Simulation summary

DFT (r2SCAN) gives Ca₃(SeO₄)(TeO₃)₂ (P2₁, No. 4) a specific heat capacity at constant volume c_V (T = 298 K) of 0.502 J/(g K).

r2SCAN+SOC gives conduction electrons in Sr₆ScAl(BO₃)₆ (R3̄, No. 148) (remark: The electrons are so heavy that they may hop rather than move in bands, which the calculation assumes) a thermopower at room temperature for a doping level of 1e+18 cm⁻³ of -791 μV/K, a thermopower at room temperature for a doping level of 1e+19 cm⁻³ of -593 μV/K, a thermopower at room temperature for a doping level of 1e+20 cm⁻³ of -394 μV/K and a thermopower at room temperature for a doping level of 1e+21 cm⁻³ of -189 μV/K.

r2SCAN+rVV10 gives Pb2O3 (R-3) (at 300 K) a cubic-to-harmonic force ratio in percent at classical thermal displacements of 18, a four-phonon share of heat-carrying phonon scattering in per cent of 5 and a coherence contribution to lattice thermal conductivity in percent of 7.

r2SCAN+SOC predicts that CuSn₂As₃ (Cc, No. 9) (remark: The undoped crystal's own electrons and holes change the coefficient by 10 μV/K or more up to 10¹⁹ per cm³ at 300 K, up to 10²⁰ at 600 K and up to 10²⁰ at 900 K, and the second set's often at heavier doping and lower temperature too. Those values, of which some even have their sign reversed, hang on the overlap, and on giving electrons and holes the same relaxation time. r2SCAN can close a real gap) has an intrinsic conductivity per unit relaxation time (σ/τ) at room temperature of 2.6 ×10¹⁸ per Ω m s, an intrinsic conductivity per unit relaxation time (σ/τ) at T = 600 K of 7.0 ×10¹⁸ per Ω m s and an intrinsic conductivity per unit relaxation time (σ/τ) at T = 900 K of 13 ×10¹⁸ per Ω m s.

r2SCAN+SOC predicts that Ag₃TaTe₄ (P4̄3m, No. 215) has an intrinsic electron or hole concentration at 900 K of 6.2e+16 per cm³.

DFT (r2SCAN) gives monoclinic Gd₂MoO₆ (remark: without LO-TO splitting) a highest Γ-point phonon frequency of 867 cm^-1.

DFT (r2SCAN) gives K₂NiP₂ (Cmcm, No. 63) a ⟨ħω_LO⟩ of 20 meV.

DFT (r2SCAN) predicts that IrNb₃(PO₄)₆ (R3, No. 146) has a high-frequency relative permittivity of 3.86, a lattice contribution to the static dielectric constant of 7.13, a refraction index of 1.97, a n_max − n_min of 0.033, a sub-bandgap reflectance of 0.106 and an electronic contribution to the polarizability of 55.4 Å³ per formula unit.